At the r²SCAN level, the 30° Shockley partial in GaSb (F-43m) (Burgers vector 1/6⟨112⟩, line along ⟨110⟩, glide plane (111), core structure: Ga core: glide set, with its core atoms paired along the line; Sb core: glide set, unreconstructed, dipole array with cores 21 Å apart) (remark: not checked against measurements; the cell has little or no gap, so it may not be converged) shows a shortest Ga-Sb bond (at the Ga core) of 2.61 Å, a longest Ga-Sb bond (at the Ga core) of 2.76 Å and a Ga-Ga bond length (at the Ga core) of 2.52 Å.